Simulation summary

Q: What does r²SCAN give for cubic RhPtZnGa (F4̄3m, #216)?
A: The plasma frequency is 5.72 eV, the rms Fermi velocity is 4.94 ×10⁵ m/s and the resistivity times mean free path is 11.0 ×10⁻¹⁶ Ω m².

Task: estimate the r2SCAN+rVV10 result for RaMnBi2 (I4/mmm).
Answer: mean Bader charge (Ra) 1.29 e, mean Bader charge (Mn) 0.62 e and mean Bader charge (Bi) -0.96 e

Q: What does r²SCAN give for monoclinic HfZr₅P₆ (C2/m, #12)?
A: The volume is 18 Å³ per atom.

Q: What does r²SCAN give for tetragonal Pd₂Pt₃Ag (P4/mmm, #123)?
A: The volume is 15 Å³ per atom.

Task: estimate the r2SCAN+rVV10 result for monoclinic C₁₂H₁₀Co₂O₁₁S₂ (C2/c, #15).
Answer: elastic constant (C46) 3.0 GPa

Q: What does r2SCAN+U give for monoclinic MnAlO(PO₄) (P2₁/c, #14)?
A: The shear modulus is 38.2 GPa, the Young's modulus is 99.1 GPa, the Poisson ratio is 0.30, the density is 3.05 g/cm³, the hydrostatic bulk modulus is 78.9 GPa and the universal anisotropy index is 0.62.

Q: What does r2SCAN+U+rVV10 give for monoclinic CoAl₂Cl₈ (C2/c, #15)?
A: The Neel temperature is 0.54 K, the mean field temperature is 1.0 K and the Curie Weiss temperature is -1.3 K.

Q: What does HSE give for KAgScBr6 (C2)?
A: The theoretical band gap is 1.1 eV.

Q: What does r²SCAN give for orthorhombic NbCoSi (Pnma, #62)?
A: The shear modulus is 141 GPa, the Young's modulus is 353 GPa, the Poisson ratio is 0.25, the density is 7.55 g/cm³, the hydrostatic bulk modulus is 235 GPa and the universal anisotropy index is 0.18.

Q: What does r2SCAN+rVV10 give for trigonal TlInGeCl₆ (P312, #149)?
A: The hole mass (in the ab plane) is 2.8 m_e and the hole mass (along c) is 2.1 m_e.

Q: What does r²SCAN give for rhombohedral TlYBi₂O₆ (R3, #146)?
A: The electron mass (in the ab plane) is 3.0 m_e and the electron mass (along c) is 1.6 m_e.

Q: What does r2SCAN+rVV10 give for rhombohedral LaIClF (R3m, #160)?
A: The electron density of states mass is 16 m_e, the effective density of conduction states at 300 K is 1.7e+21 per cm³, the distance to the next conduction band is 0.04 eV, the hole mass is 1.5 m_e, the hole density of states mass is 3.5 m_e and the effective density of valence states at 300 K is 1.7e+20 per cm³.